First-principles data

Sc3GaO6 (R3) was studied in optB88-vdW (remark: doubtful: it includes the strain energy of another functional's geometry), where its excess enthalpy over a mechanical mixture of R-3 Ga2O3 and R-3 Sc2O3 equals 14.57 meV/atom.